{"compound": "TS for gas-phase activation of N2H4 by Rh(CH2CHCH2)(CO)2 via oxidative addition to form Rh(CH2CHCH2)(NH2)2(CO)2", "system": "singlet reaction channel", "method": "ωB97X-D3(BJ)", "remark": "spin-contaminated", "magnitude of ν_imag [1/cm]": 800, "Hirshfeld fragment charge (first reactant) [e]": 0.02, "first-reactant net spin population, absolute value": 0.39}